Calculated properties

C12H10Cl2ZnN2O4 (P-1) / rVV10 / volume: 10.4 Å³/atom
AuNaO2 (Cmcm), uniaxial strain ∥ [010]: +2% / GGA-PBEsol / volume: 14.9 Å³/atom
PtFeMnTi (F-43m) / r²SCAN (remark: doubtful) / volume: 14.1 Å³/atom
Cr5Mo2 (I4/mmm) / vdW-DF2 / volume: 13.5 Å³/atom